r²SCAN gives cubic CrMnAs in F4̄3m, cubic a Re ε_r at 633 nm wavelength of 8.2 and an Im(ε) at 633 nm of 9.4.